Computed values

SOGGA11 predicts that M-type lutetium tantalate (space group C2/c) has a reciprocal of the direction-averaged inverse hole effective mass of 2.033 m_0.
r2SCAN meta-GGA predicts that MgHfSi2O7 (space group C2) has a threshold energy for strong absorption (10 per micrometer) of 6.497 eV, an optical reflectivity at a wavelength of 589 nm of 7.568 %, a RI at 589 nm of 1.759, an absorption index k at 589 nm of 0.000, a RI at 193 nm of 2.284 and an absorption index k at 193 nm of 0.104.